- ZrPbS (space group P4/nmm), -1.5% biaxial strain in the (001) plane: PET-OMAD-S (machine-learned potential) energy relative to the unstrained cell 6.764 meV/atom, mean in-plane stress, positive in tension -3.574 GPa
- GeSi5 (space group P3m1), -2% uniaxial strain along [0001]: TASK calculated smallest direct gap 1.640 eV
- Sc2Pt8InSb (space group R3m), at 3 GPa: DFT (PBEsol) calculated band gap 0.00 eV
- Al2B4N5P (space group P3m1): DFT-LDA electron effective mass 0.19 electron masses
- BaHfZn2 (space group P4/mmm), -1% uniaxial deformation along [110]: DFT (PBE) calculated band gap 0.00 eV
- MnCo2NiAl4 (space group Cmmm), Cmmm-ordered, unlike-pair fraction 71%: SevenNet-l3i5 (machine-learned potential) formation energy -0.58 eV per atom
- CuZr (space group Cmcm), +1.5% biaxial strain in the (100) plane: r2SCAN meta-GGA lattice constant a 3.182 Å, lattice constant b 10.62 Å, lattice constant c 4.175 Å, density 7.287 g/cm³, mean distance to the nearest neighbour 2.661 Å, shortest distance from Cu to its first shell of neighbours 2.559 Å; vs measured: unstrained CuZr (amorphous, metallic glass): density = 7.33 g/cm³
- WN (space group P63/mmc): DFT (PBE) density of states within about 0.2 eV of the Fermi level 0.670 states/eV per atom, mean Fermi velocity 4.304 10⁵ m/s
- TaMoSTe3 (space group P3m1), -1.2% uniaxial strain along [1-100]: optB88-vdW volume 25.4 Å³ per atom
- Ce3ZrO8 (space group C2/c), +3.6% biaxial strain in the (010) plane: PET-OMat-S (machine-learned potential) volume 14.0 Å³ per atom
- NiZrO3 (space group R-3): r2SCAN meta-GGA largest spin moment on one atom 1.690 μB
- wurtzite MgO, +3% (11-20) biaxial strain: DFT (PBEsol) hole mass (harmonic mean over directions) 0.992 m_e, energy relative to the unstrained cell 10.55 meV/atom, mean in-plane stress, positive in tension 5.099 GPa
- WGeSi2O8 (space group C2/m): DFT (PBE) volume 9.6 Å³ per atom
- Fe3GaO6 (space group R3), -1% (0001) biaxial strain: DFT (PBE) (remark: doubtful) calculated band gap 0.52 eV
- LuFeBC (space group P4mm): DFT (PBEsol) density of states within about 0.2 eV of the Fermi level 0.613 states/eV per atom, spin polarisation near the Fermi level -52.49 %, largest spin moment on one atom 1.355 μB
- Sr2AlBiO6 (space group Fm-3m): SevenNet-l3i5 (machine-learned potential) volume 13.1 Å³ per atom